Computed values

β-Si$_{3}$N$_{4}$(0001) surface with 6.0 NH$_{2}$ and 6.0 NH groups per nm², Hf atom (in H7HfIN3Si; bonded to 3 N, and to 4 N of the surface) of the adsorbed product of the step Hf-N-H* + SiH2I2 → Hf-N-SiH2I* + HI (earlier: HfCl4 binds at N-H and loses Cl as HCl, then NH3 replaces the grafted group's Cl with NH2, releasing HCl (three times)), coverage 0.67 per nm²; r2SCAN on r2SCAN+rVV10 geometries (remark: the product may have lower forms); ground-state q$_{Bader}$(Hf): 2.51 e; Bader charge on Hf in the core-hole state, including the charge of the hole: 2.55 e; extra electrons in the adsorbate's Bader volumes with the core hole relative to the ground state (overestimate of charge transfer): 0.46
amorphous mixed oxide of indium, gallium and zinc in the atomic proportions 10:1:1, Zn atom (bonded to 4 O at 1.92 to 2.06 Å), defect-free, quenched sample 4; r2SCAN with semicore states (remark: such values missed their lab check; a learned potential made the glass); ⁶⁷Zn C_Q: 17.5 MHz
β-Mo$_{8}$O$_{23}$; rev-vdW-DF2 (remark: not checked against measurements; its phonons are doubtful); ΔH$_{f}$(298 K) from Mo(s) and O$_{2}$(g, 1 bar), harmonic approximation: -2.050 eV atom⁻¹
cassiterite (tin(IV) oxide), Pt substituting for Sn (Pt$_{\mathrm{Sn}}$), charge 0; r2SCAN (remark: such values missed their lab check, which had only other elements); mean initial-state Sn 3d binding energy shift of 2 atoms at 3.2 Å from the defect centre, relative to the pristine crystal: -0.04 eV; mean initial-state Sn 3d binding energy shift of 3 atoms at 3.7 Å from the defect centre, relative to the pristine crystal: 0.00 eV
wurtzite AlN with Si replacing Al at the 180° domain wall on (11$\bar{2}$0), the armchair inversion boundary, charge +1, one defect per 107 Å² of wall, wall moving held flat; LDA on r2SCAN+rVV10 geometries (remark: not checked against measurements; uncorrected for its images' field, which can attract the wall); energy barrier for the domain wall to step through the defect in the easier direction: 2.495 eV; barrier to the wall stepping through the defect in the less favourable direction: 2.495 eV; overall DW propagation barrier across the defect site (easier direction): 2.510 eV; E$_{a}$ for domain-wall motion past the defect (overall, hard direction): 2.510 eV
CHCHCHCCH* → CHCHCH* + CHC* on Hf/N-terminated HfN(100); optB88-vdW//rev-vdW-DF2 (remark: the same calculation in rev-vdW-DF2 missed its lab check; the program warned about an electronic state); activation barrier relative to the adsorbed reactant: 0.81 eV
(111) face of Si with one Si–H bond per top-layer atom, ordered monolayer of the alkene C14H12 (Si-H* + R-CH=CH2 → Si-CH2CH2R*, R = biphenyl-4-yl), 3.91 molecules per nm², 2 per cell; r2SCAN+rVV10 on rev-vdW-DF2 geometries (remark: not checked against measurements); energy of reaction per attached molecule starting from the unfunctionalised substrate and the gas (negative if downhill): -2.12 eV
substitutional S at the Nb site 0.7 Å below the Si-terminated NbSi$_{2}$(10$\bar{1}$2) surface, S relaxes off the site; rev-vdW-DF2 (remark: this method missed its lab check on pure metals); formation energy of substitutional S on the Nb site relative to H$_{2}$S(g) − H$_{2}$(g) and Nb(s): 0.90 eV; energy change on moving the impurity to this site from an equivalent site 4.1 Å below the surface: -2.86 eV
interstitial O$_{2}$ in amorphous In-Zn-O (In:Zn = 1:1), at a site beside a void where it rests at charge -1 as a superoxide ion, with O bonded to Zn at 1.99 Å, Zn at 2.09 Å, and O bonded to Zn at 2.32 Å, In at 2.41 Å, Fermi level at the conduction band minimum, against O2 gas; DD-PBE0 (remark: a learned potential made the glass; not checked against measurements, and a related check on crystals missed; without dispersion; one site in one model); formation energy of the defect in the -1 charge state: 1.05 eV
hydroxylated monoclinic HfO2(-111), with 2.3 terminal OH and 2.3 bridging OH per nm², band of the skeletal bend at W bonded to five F and two O (mixed with the Hf-F stretch of F bonded to Hf and W; skeletal bend at Hf bonded to F and six O; the 2nd highest in wavenumber of 3 such; 3 modes per cell) at the reacting site after the step O-H* + WF6 → O-WF5* + HF, 1.3 nm² cell; PBEsol (remark: not checked against measurements; the product may have lower forms; less sure, as it couples to atoms that were held; rough, from few k-points); infrared intensity per cell, sum of the two in-plane polarizations: 460 km/mol
HfF$_{4}$(100) facet, reaction Hf(NMe2)4* → Hf vacancy + Hf(NMe2)4(g) at a top Hf atom (originally bonded to 6 F), 1.52 nm² cell; RPBE//r2SCAN+rVV10 (remark: not checked against measurements); energy to desorb the etch product: -0.20 eV
reaction TaCp(CO)4* + H* → Ta(CO)4* + CpH* on Si-terminated TaSi2(10-12); rev-vdW-DF2 (remark: this method puts whole depositions too far uphill; the surface itself rearranges); reaction energy relative to isolated adsorbed species, without coadsorbate interactions: -0.75 eV
(111)-oriented TiN with O on every N site of the next growth layer and H attached to one of every three such O atoms, O atom (bonded to Ru, and to Ti of the surface; one of 2 alike) of intact adsorbed RuO4, coverage 1.08 per nm²; r2SCAN on r2SCAN+rVV10 geometries (remark: an idealized termination; partly dissociated, with a bond stretched by over 18%; a bond of the surface opens); ground-state q$_{Bader}$(O): -0.96 e; Bader charge on O in the core-hole state, including the charge of the hole: -0.66 e; extra electrons in the adsorbate's Bader volumes with the core hole relative to the ground state (overestimate of charge transfer): 0.82; max–min spread in initial-state O 1s chemical shifts among like atoms: 0.20 eV
Zn and Si co-doped wurtzite AlN (8.33% and 8.33% of cation sites, respectively), (0001) film at +1% biaxial strain, one quasi-random Al40Zn4Si4N48 cell, single domain; LDA (remark: not checked against measurements); e$_{33}$: 1.75 C/m²; e$_{31}$: -0.58 C/m²; e$_{15}$: -0.29 C/m²; e31,f: -1.15 C/m²
amorphous mixed oxide of indium, gallium and zinc in the atomic proportions 1:3:2, O atom (bonded to 1 In and 2 Ga; 2.36 Å from the defect) at an O vacancy holding one H (charge +1; as H on metal; the missing O was bonded to 1 In and 3 Ga; nearest metals Ga at 1.6 Å, Ga at 2.3 Å, In at 2.4 Å, Ga at 2.5 Å and Ga at 3.1 Å); HSE06 on r2SCAN geometries (remark: such values missed their lab check; a learned potential made the glass); ¹⁷O QCC (C_Q): 6.06 MHz
amorphous InGaZnO$_{4}$ generated with a cooling rate of 270 K/ps, O atom (of a hydroxyl; neighbours In at 2.31 Å (which has 4 O), In at 2.40 Å (6 O), In at 2.46 Å (7 O), In at 2.57 Å (6 O); H at 0.976 Å; 0.98 Å from the defect) at interstitial H (charge -1; as a hydroxyl; nearest metals Zn at 2.3 Å, In at 2.5 Å, In at 2.6 Å, In at 2.7 Å and In at 2.9 Å); HSE06 ΔSCF on r2SCAN geometries (remark: a learned potential made the glass; metals trap two of the electrons, and in HSE06 such forms are almost never as stable as charge +1; without the cell's charged background, about 0.2 eV higher per unit of positive charge); O 1s chemical shift in binding energy, referenced to the average of all O sites in the defect-free film: 0.96 eV